Computed values

[DFT (r2SCAN)] m-HfO₂, oxygen interstitial, total magnetic moment 0 μB for q = 0 and 1 μB for q = -1 (remark: a lower electronic state was found; one charge is never the lowest (negative U); one vibration describes it poorly; the host also self-traps holes; such barriers missed their lab check, and real ones can be far lower): ΔE_b for hole capture, q = -1 (classical, from potential energy curves along the configuration coordinate) = 0.03 eV